r2SCAN+rVV10 predicts that Rb2RuI2Cl4 (space group C2/m, #12) has an electron DOS mass mde of 2.3 mₑ, a Nc at 300 K of 8.6e+19 cm^-3, an energy distance to the next-lowest conduction band with the same spin orientation of 0.09 eV, an effective mass of holes of 5.8 mₑ, a mh* (DOS) of 6.7 mₑ and a valence band effective density of states Nv at 300 K of 4.3e+20 cm^-3. r2SCAN+rVV10 predicts that Fr2US4 (space group I4/mmm, #139) has an electron DOS mass mde of 5.9 mₑ, a Nc at 300 K of 3.6e+20 cm^-3, a splitting between the lowest and second-lowest conduction bands of 0.00 eV, an effective mass of holes of 1.5 mₑ, a mh* (DOS) of 3.5 mₑ and a valence band effective density of states Nv at 300 K of 1.6e+20 cm^-3. r2SCAN+rVV10 predicts that MgCd5P2Cl6 (space group P-3m1) has an electron DOS mass mde of 0.29 mₑ, a Nc at 300 K of 3.9e+18 cm^-3, a splitting between the lowest and second-lowest conduction bands of 0.97 eV, an effective mass of holes of 19 mₑ, a mh* (DOS) of 18 mₑ and a valence band effective density of states Nv at 300 K of 1.9e+21 cm^-3. r2SCAN+rVV10 gives C6H14F4N2O2Zr (space group P-1, #2) an electron DOS mass mde of 12 mₑ, a Nc at 300 K of 9.8e+20 cm^-3, a splitting between the lowest and second-lowest conduction bands of 0.00 eV, an effective mass of holes of 8.5 mₑ, a mh* (DOS) of 10 mₑ and a valence band effective density of states Nv at 300 K of 7.9e+20 cm^-3. DFT-r2SCAN predicts that RbTlRhF6 (space group P312, #149) has an electron DOS mass mde of 9.8 mₑ, a Nc at 300 K of 7.7e+20 cm^-3, an energy distance to the next-lowest conduction band with the same spin orientation of 2.30 eV, an effective mass of holes of 22 mₑ, a mh* (DOS) of 26 mₑ and a valence band effective density of states Nv at 300 K of 3.3e+21 cm^-3. r2SCAN+U+rVV10 gives Mn3CrO8 (space group R-3m, #166) an electron DOS mass mde of 2.3 mₑ, a Nc at 300 K of 8.6e+19 cm^-3, an energy distance to the next-lowest conduction band with the same spin orientation of 1.79 eV, an energy offset to the CBM of the other spin channel of 1.51 eV, an effective mass of holes of 2.5 mₑ and a mh* (DOS) of 5.9 mₑ. r2SCAN+rVV10 gives Ag4CuCl5 (space group R3m, #160) an electron DOS mass mde of 0.31 mₑ, a Nc at 300 K of 4.3e+18 cm^-3, a splitting between the lowest and second-lowest conduction bands of 0.86 eV, an effective mass of holes of 3.1 mₑ, a mh* (DOS) of 4.4 mₑ and a valence band effective density of states Nv at 300 K of 2.3e+20 cm^-3. r2SCAN+rVV10 gives CaBi2S4 (space group R-3m, #166) an electron DOS mass mde of 0.75 mₑ, a Nc at 300 K of 1.6e+19 cm^-3, a splitting between the lowest and second-lowest conduction bands of 0.25 eV, an effective mass of holes of 1.2 mₑ, a mh* (DOS) of 1.1 mₑ and a valence band effective density of states Nv at 300 K of 2.8e+19 cm^-3. r2SCAN+rVV10 gives RbAgLaCl5 (space group C2/c, #15) an electron DOS mass mde of 19 mₑ, a Nc at 300 K of 2.1e+21 cm^-3, a splitting between the lowest and second-lowest conduction bands of 0.00 eV, an effective mass of holes of 7.4 mₑ, a mh* (DOS) of 5.2 mₑ and a valence band effective density of states Nv at 300 K of 2.9e+20 cm^-3. DFT-r2SCAN predicts that ordered Cs1.5K0.5ZnH4 (space group P-3m1, #164) has an electron DOS mass mde of 0.84 mₑ, a Nc at 300 K of 1.9e+19 cm^-3, a splitting between the lowest and second-lowest conduction bands of 0.38 eV, an effective mass of holes of 1.5 mₑ, a mh* (DOS) of 1.9 mₑ and a valence band effective density of states Nv at 300 K of 6.7e+19 cm^-3. DFT-r2SCAN gives Na4(SeO4)2·3H2O (space group Fdd2, #43) an electron DOS mass mde of 0.58 mₑ, a Nc at 300 K of 1.1e+19 cm^-3, a splitting between the lowest and second-lowest conduction bands of 0.25 eV, an effective mass of holes of 23 mₑ, a mh* (DOS) of 22 mₑ and a valence band effective density of states Nv at 300 K of 2.6e+21 cm^-3. r2SCAN+rVV10 gives CaY2Se4 (space group P2/m, #10) an electron DOS mass mde of 0.63 mₑ, a Nc at 300 K of 1.3e+19 cm^-3, a splitting between the lowest and second-lowest conduction bands of 1.43 eV, an effective mass of holes of 0.99 mₑ, a mh* (DOS) of 1.1 mₑ and a valence band effective density of states Nv at 300 K of 3.1e+19 cm^-3. r2SCAN+rVV10 predicts that K2HoScTe4 (space group P2/m) has an electron DOS mass mde of 1.4 mₑ, a Nc at 300 K of 4.1e+19 cm^-3, a splitting between the lowest and second-lowest conduction bands of 0.02 eV, an effective mass of holes of 0.47 mₑ, a mh* (DOS) of 0.86 mₑ and a valence band effective density of states Nv at 300 K of 2e+19 cm^-3. DFT-r2SCAN predicts that AcHfIrO6 (space group P312) has an electron DOS mass mde of 14 mₑ, a Nc at 300 K of 1.4e+21 cm^-3, an energy distance to the next-lowest conduction band with the same spin orientation of 0.07 eV, an effective mass of holes of 12 mₑ, a mh* (DOS) of 13 mₑ and a valence band effective density of states Nv at 300 K of 1.1e+21 cm^-3. r2SCAN+rVV10 gives CeNdGeCl2 (space group P3m1) an electron DOS mass mde of 0.99 mₑ, a Nc at 300 K of 2.5e+19 cm^-3, an energy distance to the next-lowest conduction band with the same spin orientation of 0.00 eV, a mh* (DOS) of 21 mₑ, a valence band effective density of states Nv at 300 K of 2.5e+21 cm^-3 and a separation of the two highest valence bands in the VBM spin channel of 0.00 eV. DFT-r2SCAN gives TlCd(NO2)3 (space group R3) an electron DOS mass mde of 4.6 mₑ, a Nc at 300 K of 2.4e+20 cm^-3, a splitting between the lowest and second-lowest conduction bands of 0.00 eV, an effective mass of holes of 1.8 mₑ, a mh* (DOS) of 7.9 mₑ and a valence band effective density of states Nv at 300 K of 5.5e+20 cm^-3.